{"formula": "IrCu3", "sg": "No. 47", "xc": "GGA-PBEsol", "bulk elastic modulus [GPa]": 209}